DFT results

compound  space group  case  method  remark  ionisation energy [eV]
InSbS3  C2/m  sheet, 2 layers  HISS  -  6.5
EuVO4  -  (001) film, about 11 Å thick  HSEsol  -  8.2
AsO2  -  Br substituting for O (site 1 of 3) in a sheet, 1 in 16  HSEsol  doubtful  7.2
BiSbTe3  -  nanosheet  SCAN  -  5.3
rhombohedral AgInSe2(11-20) surface  No. 160  6.5 Å thin film  DFT-r2SCAN  -  5.6
tetragonal K2MnCl4Br2(101) surface  No. 139  22.6 Å thin film  DFT-r2SCAN  -  6.7
tetragonal CdZn2SeTe2(100) surface  No. 119  8.6 Å thin film  PBEsol+D3  -  5.3
orthorhombic CrGaSe3  No. 36  nanosheet, 1L  DFT-HSE06  doubtful: the run may have ended in a false, metastable or unconverged electronic or spin state  6.1
orthorhombic MgSnN2(100) surface  -  5.9 Å thin film  DFT-PBEsol  -  4.9
orthorhombic BaVS3(010) surface  -  5.7 Å thin film  DFT-r2SCAN  doubtful: this method may have relaxed the cell to another structure than the given one  3.9
monoclinic NaLiZnSe2(110) surface  No. 12  7.6 Å thin film  TASK  -  5.5
Ga3NPAs  Imm2  (010) surface, 7.4 Å film  mBEEF  -  5.0
Cs2LuAgF6  Fm-3m  (110) surface, 12.9 Å film  DFT-PBEsol  -  5.8
Lu2S2Te  Immm  (010) surface, 5.2 Å film  r2SCAN+D3(BJ)-ATM+SOC  -  5.9
trigonal Li2TiN2(11-20) surface  No. 164  9.1 Å thin film  DFT-HSE06  -  4.2
tetragonal CaFAt  No. 129  nanosheet, 3-layer slab  r2SCAN+D4  -  6.0
CdInAsS  R3m  (11-20) surface, 12.7 Å film  DFT (LDA)  -  5.5
orthorhombic LaNbO4(110) surface  No. 36  7.6 Å thin film  r2SCAN+D3(BJ)  -  6.0
TlCdInBr6  -  (11-20) slab, ≈10-Å-thick layer  DFT-r2SCAN  -  7.3
monoclinic K2SnBr4(110) surface  No. 12  8.1 Å thin film  DFT-PBEsol  -  5.8
monoclinic Al3B2P4As(010) surface  No. 8  3.6 Å thin film  r2SCAN+D3(BJ)  -  5.8
rhombohedral GeTe  No. 166  nanosheet, 1L  r2SCAN+rVV10  -  4.5
trigonal VCl3  No. 162  nanosheet, 1L  DFT-r2SCAN  -  6.6
cubic HfNiGe(110) surface  No. 216  8.2 Å thin film  vdW-DF3-opt2  -  4.3